DFT results

zinc-doped InP (dopant concentration 2×10¹⁶/cm³, strain +0.2%) | VASP (PBEsol) (remark: the next with an even envelope) | energy gap to the next level 7.79 meV
tin dichloride difluoride (space group I4/mmm) | r2SCAN+rVV10, averaged at 300 K | mean hole effective mass mh* 7.39 mₑ
Ga₂NiCe (space group Cmcm) | DFT (r2SCAN) | average volume per atom 18.6 Å^3/atom
GaAs: GaAs with 3 As removed, in charge state −1, structure c8ab58 | DFT (r2SCAN) | ΔE vs. initial structure -1.30 eV
1T-HfS2 (space group P-3m1) | r2SCAN+rVV10 | calculated offset of the lowest direct gap above the band gap Eg in a free-standing single layer 0.78 eV | depth of the highest occupied state below the vacuum level in an isolated layer 6.70 eV | vacuum level difference across the freestanding monolayer 0.00 eV | calculated band gap increase from bulk to freestanding monolayer 0.29 eV | net sheet magnetisation of a free-standing layer 0 μB per nm²
Al₃Ir₂Th (space group P6/mmm), (101̄0) surface | DFT (r2SCAN) | r2SCAN molecular adsorption energy of CH₄ -0.15 eV | r2SCAN dissociative adsorption energy of CH₄ (adjacent fragments) -0.67 eV
Sr2ZnGe2OSe6 (space group P-421m) | DFT (r2SCAN) | E_form -1.31 eV atom⁻¹
Ni₂La₂As (space group Cmcm) | r2SCAN+rVV10 | mass per unit volume 7.22 g/cm^3 | energy relative to competing phases 120 meV atom⁻¹ | E_coh per atom 5.05 eV atom⁻¹ | electronic DOS g(EF) 0.65 per eV per atom